Simulation summary

AlAs2In5P4 (Pm), Hg(Al), 1/4 substitution / r2SCAN / lattice constant a 5.920 Å / lattice constant b 4.175 Å / lattice constant c 12.55 Å / mean distance from the doped site to its 4 nearest neighbours 2.589 Å / change in volume per atom 0.826 %
Pb5SnS5Se (P3m1), Te substituting for Se, 1 in 4 / r2SCAN / lattice constant a 4.236 Å / lattice constant c 20.88 Å / mean distance from the doped site to its 6 nearest neighbours 3.131 Å / change in volume per atom 0.804 %
intermetallic Hf2Ni3Cu4 (C2/m) / HSE06 (remark: doubtful: it includes the strain energy of another functional's geometry) / formation energy -0.24 eV/atom
GaGeSe (R-3m), Va(Ga)×, supercell of 24 atoms / r2SCAN+D3(BJ) / mean outward shift of the defect site's first shell of neighbours -0.244 Å / largest shift of a host atom 1.240 Å
DyS (dysprosium sulfide), (110) film, roughly 8 Å in thickness, outermost Dy sites occupied by Y / r2SCAN (remark: doubtful: the cell isn't fully relaxed) / magnetic moment 0.96 μB/atom
Mn2Rh3Sb (manganese rhodium antimonide) (P-3m1) / PBEsol+DMFT / largest lasting moment of a d shell in the paramagnet 3.959 μB / largest instantaneous moment of a d shell 4.055 μB
La2Cu2O5 (lanthanum copper oxide) (Pbam), (0 1 0) surface, d_slab = 10.4 Å / LDA (remark: doubtful: it includes the strain energy of another functional's geometry) / surface energy 0.86 J/m2
Ag3Cu2Pt2 (Fmmm) / EAM (force field) (remark: doubtful: it relaxed to a cell whose proportions differ from the given one's by over 8%) / energy of mixing from Ag3Cu4 and Ag3Pt4 in the I4/mmm structure -13.89 meV/atom
La2Ti2O7 (lanthanum titanium oxide) (C2/m), (1 1 0) surface, d_slab = 11.6 Å / MACE-MPA-0 (machine-learned potential) / surface energy 0.79 J/m2
intermetallic MgZnIn (P-6m2), (11-20) surface, d_slab = 13.9 Å / PBEsol / density of states within about 0.2 eV of the Fermi level 0.400 states/eV per atom
CrZrTaC3 (chromium zirconium tantalum carbide) (Imm2), (0 1 0) surface, d_slab = 6.7 Å / MACE-MPA-0 (machine-learned potential) / surface energy 1.76 J/m2
Zr2TaTe6 (C2/m), sheet, 2 layers / r2SCAN+D3(BJ) / mean distance to the nearest neighbour 2.847 Å / height between the outermost atoms 10.46 Å / mean spacing of the layers 6.788 Å